Simulation summary

trigonal zinc pertechnetate [P-3m1, No. 164] by r2SCAN+rVV10 => electron band mass 4.70 m_e
CuCo$_{2}$O$_{4}$ [I4$_{1}$/amd] by HSE06 hybrid DFT => calculated band gap 2.48 eV; vs measured: CuCo2O4 (spinel, Fd-3m): optical gap 1.38 eV (powder, direct transition, 32 nm crystallites, diffuse reflectance)
Sc3Os2Al [P4/mmm] by r2SCAN meta-GGA => main component V$_{zz}$ of the EFG tensor at Al -0.73 ×10²¹ V/m², electric field gradient asymmetry η at the aluminum nucleus 0.00, absolute value of eQV_zz/h at the aluminum nucleus 2.58 MHz, highest nuclear quadrupole resonance frequency of aluminum 0.775 MHz
W$_{2}$FeB$_{2}$ [Immm] by r2SCAN meta-GGA => ρλ product along the least favorable axis 18.1 ×10⁻¹⁶ Ω m²
BaPtSb [P6$_{3}$/mmc] by r2SCAN+rVV10 => main component V$_{zz}$ of the EFG tensor at Ba -6.67 ×10²¹ V/m², electric field gradient asymmetry η at the barium nucleus 0.00, absolute value of eQV_zz/h at the barium nucleus 38.1 MHz, highest nuclear quadrupole resonance frequency of barium 19.0 MHz, main component V$_{zz}$ of the EFG tensor at Sb -16.2 ×10²¹ V/m², electric field gradient asymmetry η at the antimony nucleus 0.00
CePa$_{8}$ [I4/mmm] by r2SCAN meta-GGA => absorption cross section per unit volume of a small sphere in water from 400 to 700 nm 8.1 μm²/μm³, absorption cross section per unit volume of a small sphere in water from 700 to 1350 nm 2.4 μm²/μm³
CeAm$_{4}$N$_{5}$ [R$\bar{3}$m] by r2SCAN meta-GGA => Fermi-level DOS including spin-orbit effects 1.14 per eV per atom
SrMg$_{2}$Pd$_{3}$ [P6/mmm] by r2SCAN meta-GGA => bulk modulus B$_{0}$ 76 GPa